## Ru (0001), bare, reaction Ru(tmm)(CO)3 → Ru(tmm)(CO)2* + CO* (Ru(tmm)(CO)3 = tricarbonyl(trimethylenemethane)ruthenium) at a full inhibitor layer of FC6H4NH2 (bound by FC6H4NH2 → C6H5NF* + ½ H2; 2.5 per nm²), 1.57 nm² surface unit cell, gas-phase pressure of 10 Pa
transition-state theory on r²SCAN+rVV10 results
remark: not checked against measurements; from a constrained structure, not a true saddle; the inhibitors move aside, over an unknown barrier; the top may be a constrained point on the way into the layer; with estimated vibrations
log10(ν / s⁻¹) of the reaction out of the adsorbed state at 250 °C: 12.1
log10 k_fwd (k_fwd in s⁻¹, adsorbed reactant) at 250 °C: -6.5

## bare TiN(100), reaction Mo(CO)6 → Mo(CO)5* + CO* at a full inhibitor layer of butanoic acid (bound by nPrCOOH → C4H7O2* + ½ H2; 5.6 per nm²), 1.78 nm² cell
rev-vdW-DF2//r²SCAN+rVV10 results
remark: not checked against measurements; from a constrained structure, not a true saddle; its electronic state is in doubt
transition-state energy relative to the separated reactants: 4.82 eV
E_a from the adsorbed state: 5.19 eV
transition-state energy difference between the inhibited and uninhibited surfaces (inhibited − uninhibited, each at its best site): 5.39 eV

## non-crystalline SiO₂ with 4.1 surface OH groups per square nanometer, reaction [C7H17NO2Si]H* + Ru(EtCp)2 → [C7H17NO2Si]Ru(EtCp)* + EtCpH (Ru(EtCp)2 = bis(ethylcyclopentadienyl)ruthenium) at a full inhibitor layer of (3-aminopropyl)triethoxysilane (bound by APTES + H* → SiC7H18NO2* + C2H6O; 1.4 per nm²), 1.45 nm² surface unit cell, gas-phase pressure of 10 Pa
transition-state theory on HSE06-D3(BJ)//r²SCAN+rVV10 results
remark: not checked against measurements; an unconfirmed saddle; one patch of a glass that a learned potential made; the slab has a lower form; with estimated vibrations
k_B T² d ln k/dT for the reaction from the adsorbed state at 250 °C: 2.80 eV
log10(k_−1/s⁻¹) for the reverse step at 250 °C: 9.8
log10 of the fraction of impinging molecules that react at 250 °C: -26.6

## amorphous HfO2 with 6.7 OH per nm², carrying the product of Ru(tmm)(CO)3 → Ru(tmm)(CO)2* + CO, reaction Ru(tmm)(CO)2* + H2 → RuH(CO)2(tmm·H)* (and then RuC6H8O2 leaves to the gas), 1.19 nm² periodic slab model
r²SCAN+rVV10 results
remark: not checked against measurements; one patch of a glass that a learned potential made
E_a from the adsorbed state: 0.75 eV
transition-state energy relative to the separated reactants: 0.62 eV
ΔE, separated reactants → adsorbed products, annealed surface: -0.72 eV
reaction energy between isolated reactants and isolated products, surface annealed: 0.10 eV
product desorption energy: 0.82 eV

## bare W(110), Hf(NO3)4 adsorbed on a full inhibitor layer of aniline (bound by aniline → C6H6N* + ½ H2; 2.7 per nm²), 1.48 nm² cell
transition-state theory on optB88-vdW//r²SCAN+rVV10 results
remark: not checked against measurements; the adsorbed precursor is ionized, so this holds only at about one per cell; with estimated vibrations
Arrhenius parameter E_a of molecular desorption at 250 °C: 1.32 eV
decadic logarithm of the molecular desorption rate constant in s⁻¹ at 150 °C: 2.0
decadic logarithm of the molecular desorption rate constant in s⁻¹ at 250 °C: 5.0
decadic logarithm of the molecular desorption rate constant in s⁻¹ at 350 °C: 7.0

## Cu (111), bare, (cyclopentadienyl)tris(dimethylamido)hafnium adsorbed on a full inhibitor layer of octylphosphonic acid (bound by OctPO3H2 → PC8H18O3* + ½ H2; 5.4 per nm²), 1.48 nm² surface unit cell, gas-phase pressure of 10 Pa
transition-state theory on rev-vdW-DF2//r²SCAN+rVV10 results
remark: not checked against measurements; with estimated vibrations
common logarithm of the fraction of sites occupied by the intact molecule at equilibrium at 250 °C, disregarding reactions: -11.2